tetragonal SrZnGaGe2 (I-4m2); r2SCAN; magnitude of the Zn quadrupole coupling constant 2.94 MHz; highest nuclear quadrupole resonance frequency of zinc 0.881 MHz; Vzz(Ga) -5.58 ×10²¹ V/m²; EFG asymmetry (Ga) 0.00; magnitude of the Ga quadrupole coupling constant 23.1 MHz; highest nuclear quadrupole resonance frequency of gallium 11.5 MHz
orthorhombic NaAgMgF4 (Imma); r²SCAN shifted to the HSE06 gap; optical absorption edge at 1 μm⁻¹ (direct transitions only) 4.77 eV; computed absorption onset relative to the band gap 0.60 eV; optical absorption edge at 10 μm⁻¹ (direct transitions only) 7.21 eV; α_dir(589 nm) 0.00 per μm; photovoltaic efficiency limit of a 0.5 μm film from direct optical transitions 0.0 %
tetragonal La2Ir4ZnGe3 (P-4m2); r2SCAN; La 5d electron count per atom (filled states) 2.1; La 5d-band center vs. EF (occupied states) -3.00 eV; La 4f electron count per atom (filled states) 0.2; La 4f-band center vs. EF (occupied states) -2.07 eV; Ir 5d electron count per atom (filled states) 8.1; Ir 5d-band center vs. EF (occupied states) -2.90 eV
SrCuSbSe3 (P21/m); r²SCAN+rVV10; b-axis hole effective mass 0.44 mₑ; hole mass 17° off the a-axis 37 mₑ
rhombohedral LaPtCu2 (R3m); r2SCAN; nearest-neighbour Cu–Cu distance 2.50 Å; Pt–Cu nearest-neighbor distance 2.55 Å; La–Cu nearest-neighbor distance 2.93 Å
Sr2Ag2Zn3 (C2/m); r2SCAN; ΔEf -0.23 eV per atom
triclinic BiScS2 (P1); r²SCAN+rVV10; C44 11.8 GPa; C55 7.1 GPa; C66 29.0 GPa; C14 0.7 GPa; C15 0.7 GPa; C16 -1.2 GPa
monoclinic GaAl2Sb3 (Cc); r²SCAN+SOC; spin-orbit split-off energy 0.67 eV; spin splitting ΔEVB 0.00 meV; conduction band spin-splitting energy 8 meV; conduction band spin splitting parameter αc 0.42 eV Å